1. adsorbate-free α-Al2O3(1-102), ordered monolayer of the amine C8H19N (R-NH2 → RNH2*, R = octyl): BEEF-vdW on rev-vdW-DF2 geometries (remark: not checked against measurements; a small difference, which magnifies errors) reaction energy per added molecule (on going from 2.74 to 4.11 per nm², negative if favourable) -1.7 eV